Calculated properties

We ran r2SCAN meta-GGA on monoclinic TiSi (P2₁, #4) and found that its density is 4.24 g/cm³, its cohesive energy is 5.24 eV/atom and its states at Fermi level is 0.253 per eV per atom. Measurements on TiSi (orthorhombic, Pnma) find a density of 4.34 g/cm³ (printed as specific gravity).
When Fe3InTe3 (P21/m) is calculated with r2SCAN meta-GGA (remark: the magnetic order is undecided), the magnetic moment is 1.29 μB/atom.
When the (012) face of orthorhombic La₃Zn₃As₃N₂ (Pmmn, #59) is calculated with learned potential, on a structure that it relaxed and DFT didn't, the adsorption energy of C by a learned potential, on a structure that it relaxed and DFT didn't is 1.60 eV.
We ran RPBE on the (0001) surface of Mg2Ti3Pd23 (R-3m) (slab: large) and found that its adsorption energy of H by RPBE is -0.43 eV, its adsorption energy of OH by RPBE is 1.01 eV and its adsorption energy of H less that of OH by RPBE is -1.44 eV.
When the (100) face of monoclinic MnAuTe₄ (P2/m, #10) (slab: large) is calculated with RPBE (remark: relaxed again to a c axis 9% longer than its try's), the adsorption energy of H by RPBE is 0.30 eV, the adsorption energy of CO by RPBE is -0.01 eV and the adsorption energy of H less that of CO by RPBE is 0.31 eV.
When monoclinic Rb₃LuH₆ (P2₁/c, #14) is calculated with DD-RSH-CAM, the calculated band gap by DD-RSH-CAM is 6.02 eV.
When the (123̄2) face of trigonal Mo₅Ga (P3̄m1, #164) is calculated with r2SCAN meta-GGA, the surface energy is 2.75 J/m2.
We ran r2SCANh on orthorhombic Zn₄Ga₄Ti₄Sn₅SiO₃₀ (Amm2, #38) and found that its calculated band gap is 3.80 eV.
We ran r2SCAN meta-GGA on Co2ZrAl (Fm-3m) and found that its formation energy is -0.52 eV/atom.
We ran r2SCAN+rVV10 on the (10-10) surface of CaTe (P63/mmc) and found that its ionization potential is 5.30 eV.
We ran r2SCAN meta-GGA on the (100) face of cubic IrCuBe₂ (Fm3̄m, #225) and found that its work function is 4.55 eV.
We ran r2SCAN+rVV10 on the (110) face of tetragonal Sc₄Ta₂N₇ (I4/mmm, #139) and found that its surface energy is 1.49 J/m2.
We ran r2SCAN meta-GGA on Pd5PtSnSi2 (Pm) and found that its density is 10.97 g/cm³, its energy above competing phases is 34 meV/atom, its cohesive energy is 4.95 eV/atom and its states at Fermi level is 0.20 per eV per atom.
When tetragonal CuScTiSe₂S₂ (P4₁22, #91) is calculated with r2SCAN meta-GGA, the shear modulus is 35 GPa and the Young's modulus is 91 GPa.
We ran r2SCAN meta-GGA on the (112) face of tetragonal Sr₅Ge₃ (I4/mcm, #140) and found that its surface energy is 0.62 J/m2.
When rhombohedral Ba₂₃AgW₇TcO₄₈ (R3, #146) is calculated with r2SCANh, the calculated band gap is 2.21 eV.
We ran r2SCAN meta-GGA on monoclinic Li₄HgGe₂O₇ (Cc, #9) and found that its magnetic moment is 0.00 μB/atom.
We ran r2SCAN+rVV10 on orthorhombic Ac₂Te₃ (Pnma, #62) and found that its magnetic moment is 0.00 μB/atom.
When monoclinic Cu₆SnSi₂S₉ (Cc, #9) is calculated with r2SCAN meta-GGA, the density is 4.27 g/cm³, the energy above competing phases is 33 meV/atom and the cohesive energy is 3.96 eV/atom.
We ran r2SCAN+rVV10 on trigonal Tm₂MgCS₂ (P3̄m1, #164) and found that its density is 6.89 g/cm³.
When the (211) face of monoclinic Na₂SnSe₂ (P2/c, #13) is calculated with r2SCAN meta-GGA, the surface energy is 0.20 J/m2.
We ran r2SCAN+rVV10 on the (110) face of tetragonal NaGaSe₂ (I4̄2d, #122) and found that its ionization potential is 5.67 eV.
When trigonal NiVTcO₇ (P3̄, #147) is calculated with r2SCAN+U+rVV10, the formation energy is -1.75 eV/atom.
When the (100) surface of InHF2 (Pnma) is calculated with r2SCAN+rVV10, the semilocal ionisation energy is 7.44 eV and the semilocal electron affinity is 5.06 eV.
We ran r2SCAN meta-GGA on orthorhombic Sr₆GeAsN₂ (Pmn2₁, #31) and found that its formation energy is -0.87 eV/atom.
When trigonal Ti₁₀Sn₂C₉ (P3̄m1, #164) is calculated with r2SCAN meta-GGA, the magnetic moment is 0.00 μB/atom.
We ran r2SCAN meta-GGA on tetragonal K₂Mg(O₂)₂ (I4̄2d, #122) and found that its magnetic moment is 0.00 μB/atom.
When cubic TaNi₁₂Si₃ (Im3̄m, #229) (temperature: 1600) is calculated with PET-MAD, by classical dynamics, the mean linear thermal expansion from 300 K to 1600 K in dynamics under a universal potential is 15.5 10⁻⁶/K.
When Sr2HfSiO6 (Fm-3m) is calculated with r2SCAN, without spin-orbit coupling, over all directions, the electron effective mass is 0.82 m_e.
We ran r2SCAN meta-GGA on orthorhombic RhAl (Pnma, #62) and found that its root-mean-square Fermi velocity is 6.50 10⁵ m/s, its plasma frequency along a is 4.75 eV, its plasma frequency along b is 5.90 eV and its plasma frequency along c is 4.98 eV.
When trigonal KHf₂N₃ (P3̄m1, #164) is calculated with r2SCAN meta-GGA, the formation energy is -1.61 eV/atom.
We ran r2SCAN+U on triclinic YBi₃O₆ (P1̄, #2) and found that its shear modulus is 16 GPa and its Young's modulus is 42 GPa.